DFT results

formula & space group & method & calculated smallest direct gap [eV] & calculated electronic band gap E$_{g}$ with SOC included [eV] & mass density [g/cm^3] & formation energy with respect to competing phases [meV/atom] \\
\hline
KBaWN$_{3}$ & No. 64 & HSE & 3.10 & 3.03 & 5.54 & -98 \\